| Crystal | Case | Functional | Bader charge of the reacting Si atom in the activated complex [e] | Bader charge of the reacting F atom in the activated complex [e] | Bader charge of the reacting H atom in the activated complex [e] | Bader charge of the reacting O atom in the activated complex [e] |
|---|---|---|---|---|---|---|
| α-cristobalite SiO2(101) with 4.9 F atoms per nm² | ligand transfer F* + CH3OH → OCH3* + HF, which hands OCH3 to a top Si atom (originally bonded to 3 O and 1 F), 1.63 nm² supercell | r2SCAN+rVV10 | 3.36 | -0.80 | 0.68 | -1.36 |